Calculated properties

| Compound | System | Functional | Remark | Binding energy with respect to atomic H (positive = exothermic binding), q = -1 → -1 [eV] | Energy gain on capture of a neutral H atom from vacuum (Fermi level at the centre of the 4H-SiC gap, positive if exothermic) [eV] | E_bind(H) (isolated-atom reference, exothermic positive, EF = E_CBM of 4H-SiC) [eV] |
|---|---|---|---|---|---|---|
| B_C with added H near the interface of SiO₂ on the 4H polytype of SiC, (11-20) face | depth 2.2 Å in 4H-SiC, interface 1 | r²SCAN | one site in one model; not checked against measurements | 1.16 | 2.57 | 1.27 |